Calculated properties

At the GGA-PBEsol level, SnSSe (I212121, No. 24) shows an atomic volume of 29 A^3/atom.

At the r²SCAN level, GaAl3As3Sb (R3m) shows an atomic volume of 24 A^3/atom.

According to GGA-PBEsol, Al2MoNi (Cmmm) has an atomic volume of 13 A^3/atom.

According to rVV10, Bi2SeTe2 (C2/m, No. 12) has an atomic volume of 34 A^3/atom.

According to HSE, Lu4CS2 (Cmmm, No. 65) has an atomic volume of 21 A^3/atom.

According to GGA-PBEsol, AgYOSe (P4/nmm, No. 129) has an atomic volume of 18 A^3/atom.

At the CHGNet 0.3.0 (machine-learned potential) level, the scandium gallium nitride Sc2GaN3 (P-3m1, No. 164) shows an atomic volume of 11 A^3/atom.

According to GGA-PBEsol, TaNbC2 (P-6) has an atomic volume of 12 A^3/atom.